Calculated properties

formula, case, theory, remark, "Hf 4f7/2 binding energy (referenced to the vacuum level of the adsorbate-free surface, calibrated to one measured line) [eV]"
pristine monoclinic HfO2(-111), "surface Hf atom (bonded to 6 O, and to S of the adsorbate; 1.1 Å below the adsorbate-free surface's top heavy atom) beside intact adsorbed BuSH, surface coverage 0.76 nm⁻²", PBEsol ΔSCF on r2SCAN+rVV10 geometries, "its lab check passed, but had no case like this; its calibration, in a metal, may not carry over; less sure for a transition metal in a compound", 21.37